We ran GGA-PBEsol on tetragonal TiTa4Fe5 [P4/mmm] ((001) in-plane biaxial strain of +1.2%) and found that its strain component in the direction normal to (001) is -1.199 %.
When tetragonal CoCuAl2 [I4/mmm] (uniaxial strain ∥ [110]: -1%) is calculated with r²SCAN, the average volume per atom is 12.0 A^3/atom.